DFT results

At the PBE0-D3(BJ) on r2SCAN+rVV10 geometries level, the reaction In-O + HBr → In-Br + H-O of one molecule with one In-O bond in non-crystalline InGaZnO4 (one reaction site selected for a low transition state, bond length 2.19 Å, 6 O on the attacked In, 1 Zn and 3 In on the leaving O, angles to that bond at O of 93°, 98° and 128°) (remark: the same calculation in r2SCAN+rVV10 missed its lab check on reaction energies; a learned potential made the glass; other bonds change too; the search is unsure in glasses with a metal; the molecule falls apart with no barrier; the attacked bond doesn't fully break) shows a net reaction energy E_rxn (reference: molecule in vacuum and empty glass matrix, negative values favorable) of -0.03 eV.